PBEsol gives tetragonal Pd2 Ti3 (P4/mmm, No. 123) an a-axis length of 2.825 Å, a lattice parameter c of 19.17 Å, a mass per unit volume of 7.739 g/cc, an average nearest-neighbor distance of 2.756 Å and a minimum nearest-neighbour distance of 2.740 Å.

PET-MAD-S 1.6 (machine-learned potential) predicts that rhodium incorporated on the yttrium sublattice in M'-YTaO$_4$ (P2/c, No. 13) (1 in 4) has a ΔE$_{sub}$ of 9.5 eV.

PBEsol+DMFT gives the (10$\bar{1}$0) surface plane of hexagonal Al3 Hf3 Ni1 Pt2 (P$\bar{6}$2m, No. 189) (6.1 Å film) a calculated E$_g$ of 0.0 eV.

HSE06 predicts that palladium incorporated on the aluminum sublattice in V$_2$AlC MAX phase (P6$_3$/mmc, No. 194) (1 in 8) (remark: doubtful: it includes the strain energy of another functional's geometry) has a ΔE$_{sub}$ of 0.2 eV.

HSE06 gives tetragonal Ag1 Mg1 Zn2 (I4/mmm, No. 139) a near-Fermi-level density of states (DOS, window half-width ≈ 0.4 eV) of 0.248 states/eV per atom.

HSEsol predicts that the (010) surface plane of monoclinic Al1 As1 Ca2 Ge1 (P2$_1$/m, No. 11) (8.5 Å film) has a calculated smallest direct gap of 0.926 eV.

HISS predicts that erbium incorporated on the bismuth sublattice in tetradymite (Bi$_2$Te$_2$S) (1 in 14) has a calculated energy gap between occupied and unoccupied states of 0.979 eV, a total spin magnetic moment of the cell of 3 Bohr magnetons and a largest single-site spin moment (m$_{max}$) of 2.997 Bohr magnetons.

r2SCAN+D3(BJ) gives a neutral missing selenium atom (site 3 of 7) in monoclinic Hf2 Se7 Ta2 Te1 (Pm, No. 6) (24-atom cell) a mean outward displacement of first-shell atoms from the defect site of 0.428 Å and a largest host-atom relaxation distance of 0.512 Å.

AM05 predicts that strontium incorporated on the potassium sublattice in monoclinic Ag1 Cl3 K1 (C2/c, No. 15) (1 in 6) (remark: doubtful) has a total spin magnetic moment of the cell of 0.000 Bohr magnetons and a largest single-site spin moment (m$_{max}$) of 0.000 Bohr magnetons.

r2SCAN gives monoclinic Au1 Ce2 O1 P2 (C2/m, No. 12) a net magnetization of 0.3 μB per atom.

r2SCAN predicts that tetragonal La3 Rh1 Se2 (I4/mmm, No. 139) has an a-axis length of 4.352 Å, a lattice parameter c of 17.90 Å, a mass per unit volume of 6.639 g/cc, an average nearest-neighbor distance of 2.903 Å and a minimum nearest-neighbour distance of 2.735 Å.

HSE06 gives the (001) surface of Y2GeSb (Cmcm) (8.2 Å film) a near-Fermi-level density of states (DOS, window half-width ≈ 0.2 eV) of 0.262 states/eV per atom.

PBEsol predicts that a neutral Cu vacancy (site 1 of 2) in MgCu6Al (P-6m2) (24-atom cell, from the pure elements) has an E$_f$ of 0.9 eV.

PET-MAD-S 1.6 (machine-learned potential) gives monoclinic Nb2 Pt5 Rh5 (C2/m, No. 12) (remark: without LO-TO splitting) a highest Γ-point phonon frequency of 213 cm⁻¹.

r2SCAN predicts that antimony incorporated on the germanium sublattice in rhombohedral Cu2 Ge2 Mg2 Y1 (R$\bar{3}$m, No. 166) (1 in 8) has a near-Fermi-level density of states (DOS, window half-width ≈ 0.4 eV) of 0.216 states/eV per atom.

r2SCAN predicts that trigonal C2 Hf2 N1 Zr1 (P$\bar{3}$m1, No. 164) has an a-axis length of 3.273 Å and a lattice parameter c of 8.031 Å.

HISS gives the (11$\bar{2}$0) surface plane of trigonal Ca3 Cu4 Sr1 (P3m1, No. 156) (6.2 Å film) (remark: doubtful: it includes the strain energy of another functional's geometry) a surface energy γ of 0.7 J/m2.

r2SCAN+SOC predicts that a neutral missing magnesium atom (next to 1 Au, 5 La, 4 Mg and 2 Ni) in orthorhombic Au1 La2 Mg4 Ni1 (Amm2, No. 38) (32-atom cell) has a near-Fermi-level density of states (DOS, window half-width ≈ 0.4 eV) of 0.629 states/eV per atom.

HSE06 predicts that Zn substituting for Cu in CuInHfSe4 (Imma) (1 in 4) has a calculated width of the largest electronic gap close to E$_F$ of 0.787 eV and a calculated energy gap between occupied and unoccupied states of 0.000 eV.

SevenNet-l3i5 (machine-learned potential) gives the (100) surface plane of tetragonal Pd7 V1 (I4/mmm, No. 139) (3.9 Å film) a surface energy γ of 1.3 J/m2.

PBEsol gives Ba7ZrCa4Au4 (Fmm2) (close pair) a near-Fermi-level density of states (DOS, window half-width ≈ 0.4 eV) of 1.051 states/eV per atom.

LDA gives the (110) surface plane of tetragonal In1 Ru4 Sc5 (P4/mmm, No. 123) (9.1 Å film) a calculated E$_g$ of 0.0 eV.

r2SCAN predicts that arsenic incorporated on the copper sublattice in CuMoO$_4$-III (P$\bar{1}$, No. 2) (1 in 4) (remark: not the ground state) has an a-axis length of 4.714 Å, a b-axis lattice constant of 4.954 Å, a lattice parameter c of 5.806 Å, a doped-site bond distance d$_{avg}$, averaged over the 4 nearest neighbours of 1.996 Å and a ΔV$_{atom}$/V$_{atom}$ of 1.418 %.

r2SCAN predicts that W substituting for V (7-fold site) in NiV2O6 (Amm2) (1 in 8) (remark: doubtful: the moment doesn't fit the electron count, so bands are partly filled on this k-mesh) has a total spin magnetic moment of the cell of 8.896 Bohr magnetons and a largest single-site spin moment (m$_{max}$) of 1.668 Bohr magnetons.